1. ordered CdSe0.5Te0.5 (R3m, no. 160): vdW-DF computed maximum gap around the Fermi energy 0.326 eV, computed energy of the lowest unoccupied state relative to the highest occupied state 0.326 eV